- the reactant complex of the gas-phase abstraction TiBr4 + CH3 → TiBr3 + CH3Br, doublet: ωB97M-V//ωB97X-D3(BJ) (remark: not checked against measurements) H(298 K) − ΣH(free reactants, 298 K) -1.6 kJ/mol
- complexed product pair [HfI₃···SiI(NH₂)₃] from the reaction of HfI₄ with Si(NH₂)₃ in the gas phase, doublet; second reactant: a molecular model of a K centre, which is a threefold Si with an unpaired electron; surface modeled: silicon nitride: PW6B95-D3(BJ)//ωB97X-D3(BJ) (remark: not checked against measurements; strong spin-orbit coupling is left out) H(298 K) − ΣH(free reactants, 298 K) -137.9 kJ/mol
- prereaction complex for the addition MoO₂I₂(g) + CH₃OH(g) → MoO(CH₃O)(OH)I₂(g), multiplicity: singlet: PBE0-D3(BJ)//ωB97X-D3(BJ) (remark: not checked against measurements) H(298 K) − ΣH(free reactants, 298 K) -37.8 kJ/mol
- reactant complex of the gas-phase reaction CoCp(CO) + C6H5OH → CoH(OC6H5)Cp(CO), triplet; second reactant: a molecular model of a phenolic hydroxyl; surface modeled: an oxidised carbon mask, or a resist: r2SCAN-D4//ωB97X-D3(BJ) (remark: not checked against measurements) H(298 K) − ΣH(free reactants, 298 K) -26.4 kJ/mol
- product complex of the gas-phase oxygen transfer RuOF4 + CO → RuF4 + CO2, multiplicity: singlet: r2SCAN-D4//ωB97X-D3(BJ) (remark: not checked against measurements) H(298 K) − ΣH(free reactants, 298 K) -139.8 kJ/mol
- the reactant complex of the gas-phase reaction Al(CH3CH(CH3)O)(CH3)2 + SiH(NH2)3 → AlH(CH3CH(CH3)O)(CH3) + Si(CH3)(NH2)3, singlet; second reactant: a molecular model of a hydride on nitride; surface modeled: silicon nitride: ωB97M-V//ωB97X-D3(BJ) (remark: not checked against measurements) H(298 K) − ΣH(free reactants, 298 K) -109.8 kJ/mol
- the reactant complex of the gas-phase protolysis MoO2Cl2 + CH3OH → MoO2(CH3O)Cl + HCl, singlet: ωB97M-V//ωB97X-D3(BJ) (remark: not checked against measurements) H(298 K) − ΣH(free reactants, 298 K) -47.8 kJ/mol
- reactant complex of the gas-phase ligand exchange Ir(EtCp)(chd) + AlCl3 → Ir(chd)Cl + Al(EtCp)Cl2, singlet; chd: 1,3-cyclohexadiene: ωB97M-V//ωB97X-D3(BJ) (remark: not checked against measurements) H(298 K) − ΣH(free reactants, 298 K) -70.3 kJ/mol
- the product complex of the gas-phase reaction Si(OCH3)3(CH2CH2CH3) + SiF(OH)(OSiH3)2 → Si(OCH3)2(CH2CH2CH3)(OSiF(OSiH3)2) + CH3OH, singlet; second reactant: a molecular model of a silanol beside a fluoride; surface modeled: silica: r2SCAN-D4//ωB97X-D3(BJ) (remark: not checked against measurements) H(298 K) − ΣH(free reactants, 298 K) -74.7 kJ/mol
- reactant complex of the gas-phase reaction CH3C(O)OH + Si(OH)(OSiH3)3 → H2O + Si(OSiH3)3(OC(O)(CH3)), singlet; second reactant: a molecular model of a lone silanol; surface modeled: silica: PW6B95-D3(BJ)//ωB97X-D3(BJ) (remark: not checked against measurements) H(298 K) − ΣH(free reactants, 298 K) -43.8 kJ/mol
- the reactant complex of the gas-phase reaction Hf(N(CH3)2)3Cp + Si(NH2)4 → Hf(NHSi(NH2)3)(N(CH3)2)3 + CpH, singlet; second reactant: a molecular model of an amino group; surface modeled: silicon nitride: r2SCAN-D4//ωB97X-D3(BJ) (remark: not checked against measurements) H(298 K) − ΣH(free reactants, 298 K) -25.8 kJ/mol
- complex of AlH(SiCl₃)(CH₃) with SiCl₃CH₃ resulting from gas-phase silyl group transfer between AlH(CH₃)₂ and Si₂Cl₆, multiplicity: singlet: PBE0-D3(BJ)//ωB97X-D3(BJ) (remark: not checked against measurements) H(298 K) − ΣH(free reactants, 298 K) -80.5 kJ/mol
- reactant complex of the gas-phase oxidative addition Rh(acac)(CO) + HI → RhH(acac)I(CO), singlet; acac: acetylacetonate: PW6B95-D3(BJ)//ωB97X-D3(BJ) (remark: not checked against measurements) H(298 K) − ΣH(free reactants, 298 K) -89.4 kJ/mol
- reactant-side complex along the gas-phase abstraction path from TaI₅ + SiCl₃ to TaI₄ + SiCl₃I, doublet spin state: PBE0-D3(BJ)//ωB97X-D3(BJ) (remark: not checked against measurements; strong spin-orbit coupling is left out) H(298 K) − ΣH(free reactants, 298 K) -15.5 kJ/mol
- reactant complex of the gas-phase abstraction Cu(iPr-amd) + OH → Cu(CH3CH(CH3)NC(CH3)NC(CH3)CH3) + H2O, doublet; iPr-amd: N,N'-diisopropylacetamidinate: ωB97M-V//ωB97X-D3(BJ) (remark: not checked against measurements) H(298 K) − ΣH(free reactants, 298 K) -281.2 kJ/mol
- reactant complex of the gas-phase abstraction MoHCp(CO)3 + OH → MoCp(CO)3 + H2O, doublet spin state: PW6B95-D3(BJ)//ωB97X-D3(BJ) (remark: not checked against measurements) H(298 K) − ΣH(free reactants, 298 K) -51.2 kJ/mol
- the product complex of the gas-phase protolysis Ni(CH2CHCH2)Cp + HCl → Ni(CH2CHCH2)Cl + CpH, singlet: PW6B95-D3(BJ)//ωB97X-D3(BJ) (remark: not checked against measurements) H(298 K) − ΣH(free reactants, 298 K) -31.3 kJ/mol
- an intermediate of the gas-phase ligand exchange Ni(acac)2 + BH3 → NiH(acac) + BH2OC(CH3)(CHC(CH3)(O)), triplet, with both the old and the new bonds; acac: acetylacetonate: PBE0-D3(BJ)//ωB97X-D3(BJ) (remark: not checked against measurements; a ground state's spin is unsure) H(298 K) − ΣH(free reactants, 298 K) -105.4 kJ/mol
- NbH(CH₃O)₄···AlH₂(CH₃O) product complex formed by gas-phase ligand exchange between Nb(CH₃O)₅ and AlH₃, multiplicity: singlet: PBE0-D3(BJ)//ωB97X-D3(BJ) (remark: not checked against measurements) H(298 K) − ΣH(free reactants, 298 K) -188.3 kJ/mol
- product complex of the gas-phase reaction Si(CH3)2(N(CH3)2)2 + Si(O)(OSiH3)3 → Si(CH2)(CH3)(N(CH3)2)2 + Si(OH)(OSiH3)3, doublet; second reactant: a molecular model of a non-bridging oxygen, which is an Si-O radical; surface modeled: silica: PW6B95-D3(BJ)//ωB97X-D3(BJ) (remark: not checked against measurements) H(298 K) − ΣH(free reactants, 298 K) -130.1 kJ/mol
- reactant complex of the gas-phase reaction Si(CH3)2(N(CH3)2)2 + B(OH)(OSiH3)2 → Si(CH3)2(N(CH3)2)(OB(OSiH3)2) + HN(CH3)2, singlet; second reactant: a molecular model of boron's hydroxyl; surface modeled: silica: ωB97M-V//ωB97X-D3(BJ) (remark: not checked against measurements) H(298 K) − ΣH(free reactants, 298 K) -41.0 kJ/mol
- the reactant complex of the gas-phase reaction Hf(CH3O)3Cp + Si(O)(OSiH3)2 → Hf(OSi(OSiH3)2(cyclo[CHCHCHCHCH]))(CH3O)3, singlet; second reactant: a molecular model of a silanone, which is an Si=O; surface modeled: silica: ωB97M-V//ωB97X-D3(BJ) (remark: not checked against measurements) H(298 K) − ΣH(free reactants, 298 K) -57.3 kJ/mol
- product complex of the gas-phase ligand exchange Ir(acac)(CO)2 + SiH2I2 → IrI(CO)2 + SiH2IOC(CH3)(CHC(CH3)(O)), singlet; acac: acetylacetonate: ωB97M-V//ωB97X-D3(BJ) (remark: not checked against measurements) H(298 K) − ΣH(free reactants, 298 K) -94.3 kJ/mol
- reactant complex of the gas-phase reaction Si(CH3)3(NHSi(CH3)3) + Si(OH)(OSiH3)3 → Si(OH)(CH3)3 + Si(CH3)3(NHSi(OSiH3)3), singlet; second reactant: a molecular model of a lone silanol; surface modeled: silica: ωB97M-V//ωB97X-D3(BJ) (remark: not checked against measurements) H(298 K) − ΣH(free reactants, 298 K) -42.6 kJ/mol